Calculated properties

r2SCAN+D3(BJ) run on Sb2Se3S (Cm, no. 8) finished: volume per atom = 27 Å³/atom
DFT (PBEsol) run on BiAgF4 (Pmn2_1, no. 31) finished: volume per atom = 14 Å³/atom
DFT (PBEsol) run on Au2BaSiS3Se (P1, no. 1), P1 chemical order, 50% hetero-pairs finished: volume per atom = 24 Å³/atom
r2SCAN meta-GGA run on K2Li2SrP2 (R-3m), -1% biaxial strain in the (0001) plane finished: volume per atom = 31 Å³/atom